Q: What does r²SCAN give for CuInP2S6-type monolayer CuInP2S6 (uniform polarization reversal at fixed lattice) (remark: not checked against measurements)?
A: The switching barrier is 286.32 meV per 10-atom cell.